{"formula": "BaPd2Sn2", "sg": "C2/m", "xc": "MVS", "density of states within about 0.2 eV of the Fermi energy [states/eV per atom]": 0.533}
{"formula": "RhPtZnCd", "sg": "Pmmm", "xc": "r²SCAN+D3(BJ)-ATM", "density of states within about 0.2 eV of the Fermi energy [states/eV per atom]": 0.256}
{"formula": "LaCuP₂", "sg": "I-4m2", "case": "at the lattice parameters of YCuP₂", "xc": "r2SCAN meta-GGA", "density of states within about 0.2 eV of the Fermi energy [states/eV per atom]": 0.204, "average electron speed at the Fermi level [10⁵ m/s]": 4.560}
{"formula": "Ag4OBrI", "sg": "I4mm", "xc": "DFT-LDA", "density of states within about 0.2 eV of the Fermi energy [states/eV per atom]": 0.309}
{"formula": "ordered TiPtPdIn₀.₅Al₀.₅", "sg": "P-4m2", "xc": "r2SCAN meta-GGA", "density of states within about 0.2 eV of the Fermi energy [states/eV per atom]": 0.717}
{"formula": "ordered Ge₀.₇Sn₀.₃", "sg": "Imm2", "xc": "r2SCAN meta-GGA", "density of states within about 0.2 eV of the Fermi energy [states/eV per atom]": 0.036}
{"formula": "PbSi3Ge4", "sg": "R3m", "case": "-0.75% biaxial strain in the (0001) plane", "xc": "HSE06 hybrid DFT", "density of states within about 0.2 eV of the Fermi energy [states/eV per atom]": 0.087, "total energy per atom referenced to zero strain [meV per atom]": 1.223, "mean in-plane normal stress in the tension-positive convention [GPa]": -1.117}
{"formula": "MgRu2Ge2", "sg": "I4/mmm", "xc": "HISS", "density of states within about 0.2 eV of the Fermi energy [states/eV per atom]": 0.111, "G_Hill [GPa]": 43.63, "polycrystalline Young's modulus (Hill) [GPa]": 119.5, "elastic tensor component C11 [GPa]": 222.0, "elastic tensor component C12 [GPa]": 131.1, "elastic tensor component C13 [GPa]": 111.7}